According to r²SCAN, HoCoC2 (holmium cobalt carbide) (space group Amm2) has an elastic constant (C11) of 241 GPa, an elastic constant (C12) of 82.7 GPa, an elastic constant (C13) of 102 GPa, an elastic constant (C22) of 425 GPa, an elastic constant (C23) of 185 GPa and an elastic constant (C33) of 353 GPa.

At the r²SCAN level, Y4GaSeS2 (space group P2/m) shows an elastic constant (C44) of 67.3 GPa, an elastic constant (C55) of 64.6 GPa, an elastic constant (C66) of 51.9 GPa, an elastic constant (C15) of -16.6 GPa, an elastic constant (C25) of 25.5 GPa and an elastic constant (C35) of 3.9 GPa.